According to DD-r²SCANH, barium lanthanum oxide (BaLa2O4) in Fd-3m, cubic has a calculated width of the largest electronic gap close to EF of 5.954 eV and a calculated HOMO-LUMO energy gap ΔEHL of 5.954 eV.